Simulation summary

r²SCAN with spin–orbit coupling + a Boltzmann size-effect model predicts that Ni2AuSn4 (space group R-3m) (Fuchs–Sondheimer p = 0, no grain-boundary scattering, averaged over orientations) (remark: not checked against measurements; its bulk resistivity comes from a calculation that missed its lab check) has a 295 K resistivity of a 5 nm-thick film of 28.0 μΩ cm, a 295 K resistivity of a 10 nm-thick film of 20.3 μΩ cm, a 295 K resistivity of a 20 nm-thick film of 16.1 μΩ cm and a 295 K resistivity of a 50 nm-thick film of 13.6 μΩ cm. r²SCAN + a Boltzmann size-effect model predicts that Pd3Be (space group Cmcm) ((100)-oriented single crystal, current in the (100) plane at 90° to [001], completely diffuse boundary scattering at the surfaces) (remark: not checked against measurements; its bulk resistivity comes from a calculation that missed its lab check) has a 295 K resistivity of a 5 nm-thick film of 22.3 μΩ cm, a 295 K resistivity of a 10 nm-thick film of 13.7 μΩ cm and a 295 K resistivity of a 20 nm-thick film of 9.38 μΩ cm. r²SCAN + a Boltzmann size-effect model predicts that CoPtO2 delafossite ((0001)-oriented single crystal, current in the (0001) plane at 90° to [11-20], completely diffuse boundary scattering at the surfaces) (remark: not checked against measurements; its bulk resistivity comes from a calculation that missed its lab check) has a 295 K resistivity of a 5 nm-thick film of 2.81 μΩ cm, a 295 K resistivity of a 10 nm-thick film of 2.56 μΩ cm and a 295 K resistivity of a 20 nm-thick film of 2.45 μΩ cm. r²SCAN + a Boltzmann size-effect model gives CaAg2 (space group Imma) ((100) top surface, current in that plane and perpendicular to [010], single crystal with fully diffuse surfaces) (remark: not checked against measurements; its bulk resistivity comes from a calculation that missed its lab check) a 295 K resistivity of a 5 nm-thick film of 21.3 μΩ cm, a 295 K resistivity of a 10 nm-thick film of 15.5 μΩ cm and a 295 K resistivity of a 20 nm-thick film of 12.0 μΩ cm. r²SCAN + a Boltzmann size-effect model gives CaAu2 (space group Imma) ((110)-oriented single crystal, current in the (110) plane at 90° to [1-11], completely diffuse boundary scattering at the surfaces) (remark: not checked against measurements; its bulk resistivity comes from a calculation that missed its lab check) a 295 K resistivity of a 5 nm-thick film of 33.9 μΩ cm, a 295 K resistivity of a 10 nm-thick film of 24.0 μΩ cm and a 295 K resistivity of a 20 nm-thick film of 18.6 μΩ cm. r²SCAN + a Boltzmann size-effect model gives Pd2In (space group Pnma) ((101)-oriented single crystal, current in the (101) plane at 90° to [010], completely diffuse boundary scattering at the surfaces) (remark: not checked against measurements; its bulk resistivity comes from a calculation that missed its lab check) a 295 K resistivity of a 5 nm-thick film of 23.6 μΩ cm, a 295 K resistivity of a 10 nm-thick film of 18.2 μΩ cm and a 295 K resistivity of a 20 nm-thick film of 15.2 μΩ cm.